crystal  space group  functional  formation energy from the elements [eV/atom]
GaHf₄GeSi₂  P6̄m2, no. 187  r2SCAN  -0.50
In₃AuAg  P2/m, no. 10  r2SCAN  -0.10